First-principles data

gaseous GaFI2 by r2SCAN+rVV10 → dimerisation energy per dimer, negative if bound -1.63 eV
gaseous AlI3 by rev-vdW-DF2//r2SCAN+rVV10 (remark: only r2SCAN+rVV10 has a lab check's verdict) → dimerisation energy per dimer, negative if bound -1.01 eV